First-principles data

With r2SCAN+D3(BJ), we obtain for tetragonal LaIr2Al2 (P4/nmm) a density of states within about 0.2 eV of the Fermi level of 0.443 states/eV per atom. With DFT-r2SCAN, we obtain for orthorhombic Bi2S2Se (Immm) a hole mass (harmonic mean over directions) of 0.255 m_e, a shear modulus (Hill average) of 11.67 GPa, a Young's modulus (Hill average) of 32.06 GPa, a Poisson's ratio (Hill average) of 0.373, a longitudinal speed of sound in a polycrystal of 3.057 km/s and a transverse speed of sound in a polycrystal of 1.374 km/s. Calculations on an As-on-Sb substitution in tetragonal AgCuSb (P4/nmm) (1 in 8) with DFT (LDA) yield a density of states within about 0.4 eV of the Fermi level of 0.318 states/eV per atom. With DFT-HSE06, we obtain for neutral H in an interstitial position in tetragonal RuIrO4 (I41md) (24-atom cell, from the pure elements) (remark: doubtful: it includes the strain energy of another functional's geometry) a defect formation energy of -0.5 eV. Calculations on the (010) surface of Pd2NiTe2 (Ibam) (5.6 Å film) with r2SCAN+rVV10 yield a density of states within about 0.2 eV of the Fermi level of 0.569 states/eV per atom. With rVV10, we obtain for neutral interstitial Te in monoclinic As2Te5 (C2/m) (35-atom cell) a density of states within about 0.4 eV of the Fermi level of 0.316 states/eV per atom. Calculations on the (110) surface of La5CS4 (I4/m) (19.3 Å film) with DFT-PBEsol yield a work function of 2.5 eV. Calculations on tetragonal HfTi4C5 (I4/m) with r2SCAN-L yield a density of states within about 0.4 eV of the Fermi level of 0.149 states/eV per atom. With SevenNet-l3i5 (machine-learned potential), we obtain for a Mg-on-Ta substitution in 2H-tantalum disulphide (P63/mmc) (1 in 8) (remark: doubtful: it includes the strain energy of another functional's geometry) a substitution energy of 1.5 eV. With DFT-r2SCAN, we obtain for Cr substituting for Ti (site 2 of 2) in HfTi2RuO8 (Pmmm) (1 in 6) (remark: not the ground state) a density of states within about 0.4 eV of the Fermi level of 0.169 states/eV per atom, a spin polarisation near the Fermi level of -27.96 %, a net spin moment of the cell of 9.966 μB and a largest spin moment on one atom of 2.564 μB. With HSEsol, we obtain for monoclinic Mg2CdZnTe4 (Cm) (remark: doubtful: it includes the strain energy of another functional's geometry) an energy of mixing from Cd3ZnTe4 and Mg3ZnTe4 in the Cm structure of 0.892 meV/atom. With DFT-HSE06, we obtain for orthorhombic Ti2Cu3Al3 (Pmmm) a density of states within about 0.4 eV of the Fermi level of 0.538 states/eV per atom. With r2SCAN+D3(BJ), we obtain for neutral interstitial Au in orthorhombic ScAuO3 (Cmmm) (30-atom cell, from the pure elements) a defect formation energy of 3.8 eV. Calculations on orthorhombic Rh12Ti3Al (Fmm2) with DFT-r2SCAN yield a volume of 14 Å³/atom. Calculations on a neutral missing W atom (site 3 of 4) in trigonal TaW4MoN6 (P3m1) (48-atom cell, from the pure elements) with DFT-r2SCAN yield a defect formation energy of 1.0 eV. Calculations on hexagonal Mo2Ru3Ni (P-6m2) with MACE-MPA-0 (machine-learned potential) yield a shear modulus (Hill average) of 88.59 GPa, a Young's modulus (Hill average) of 238.4 GPa, an elastic constant C11 of 390.6 GPa, an elastic constant C12 of 203.1 GPa, an elastic constant C13 of 178.7 GPa and an elastic constant C33 of 410.0 GPa. With r2SCAN+SOC, we obtain for a Pb-on-Sn substitution (site 1 of 2) in tetragonal LaRh4Sn6 (I-42m) (1 in 18) a density of states within about 0.4 eV of the Fermi level of 0.405 states/eV per atom. With PBEsol+DMFT, we obtain for orthorhombic Fe5Si (Cmmm) a largest lasting moment of a d shell in the paramagnet of 1.957 μB and a largest instantaneous moment of a d shell of 2.392 μB. With HISS, we obtain for a (100)-oriented tetragonal YPt3As surface (I4mm) (6.0 Å film) a work function of 4.4 eV. With DFT-r2SCAN, we obtain for a neutral Te vacancy (next to 3 Hf) in a sheet of Hf2TiTe6 (27-atom cell) a density of states within about 0.4 eV of the Fermi level of 0.495 states/eV per atom. With PET-OMat-S (machine-learned potential), we obtain for a neutral missing Pd atom (next to 2 Al, 2 Hf and 8 Pd) in tetragonal HfPd6Al (P4/mmm) (32-atom cell, from the pure elements) a defect formation energy of 1.9 eV. Calculations on rhombohedral In7AlP6As2 (R3m) with GW (G₀W₀@r2SCAN) yield a calculated widest gap near the Fermi level of 0.943 eV and a calculated gap between filled and empty levels of 0.943 eV. With DFT-PBEsol, we obtain for a thin film exposing the (11-20) face of Ni3GeSi (about 8 Å thick (on the ordered crystal's own axes)) a work function of 5.0 eV. With DFT-r2SCAN, we obtain for Mo substituting for W in Co2WSi2 (I4/mmm) (1 in 5) a lattice constant a of 3.514 Å, a lattice constant c of 9.827 Å, a mean distance from the doped site to its 16 nearest neighbours of 2.883 Å and a change in volume per atom of 0.164 %. Calculations on orthorhombic RuWNiCuAl4 (Fmm2) with DFT-PBEsol (remark: doubtful: the cell and its end members may not have kept one structure) yield an energy of mixing from Ru2NiCuAl4 and W2NiCuAl4 in the Pmmm structure of 22.40 meV/atom. With DFT-r2SCAN, we obtain for the (101) surface of Sr2Sb2Te (I4/mmm) (12.5 Å film) a surface energy of 0.4 J/m2. Calculations on the (010) surface of CdZn3S4 (Cm) (5.8 Å film) with DFT-HSE06 yield a mean distance to the nearest neighbour of 2.313 Å, a distance between the film's outermost nuclei of 4.319 Å and a shortest distance between two atoms of 2.256 Å. Calculations on monoclinic Sr2PdGe2 (C2/m) with SevenNet-l3i5 (machine-learned potential) yield a volume of 27 Å³/atom. With TM, we obtain for a (100)-oriented orthorhombic PtSi2 surface (Pnnm) (11.3 Å film) a density of states within about 0.2 eV of the Fermi level of 0.500 states/eV per atom. Calculations on a neutral missing Si atom (site 3 of 4) in monoclinic Ge5Si4C (Cm) (30-atom cell) with DFT-HSE06 yield a density of states within about 0.4 eV of the Fermi level of 0.228 states/eV per atom. Calculations on tetragonal Ag2GaSnSe4 (I-4) with optB86b-vdW yield a density of states within about 0.4 eV of the Fermi level of 0.308 states/eV per atom. Calculations on the (10-11) surface of MgCrO3 (R-3) (8.2 Å film) with DFT-r2SCAN yield a surface energy of 1.4 J/m2.